Calculated properties

compound	space group	theory	volume per atom [A^3/atom]
AgS5Y6	C2/m, monoclinic	r²SCAN	22
CuINiO6	P42nm, tetragonal	r²SCAN	10
ordered Hf2.5Ti2.5Sn3	Amm2, orthorhombic	r²SCAN	20
Ba2RhZnN	P21/m	r2SCAN+rVV10	26
PbAt2	R-3m	r2SCAN+rVV10	45
La3Na4NpTe8	R-3m, rhombohedral	r2SCAN+rVV10	34
Ag6Al2Mg	P42/mnm, tetragonal	r²SCAN	17
Cl6LiPdRb	P312, trigonal	r2SCAN+rVV10	27